r²SCAN+U+rVV10 gives Br3CsMn (P6_3/mmc) a shear modulus of elasticity of 8.4 GPa, a modulus of elasticity of 21.8 GPa, a Poisson ratio (ν) of 0.31, a volumetric mass density of 4.45 g cm⁻³, a bulk modulus of 18.6 GPa and a universal anisotropic index of 2.2. Experiment gives it a density of 4.3 g/cm³ (CsNiCl3 type, 298 K, pycnometry).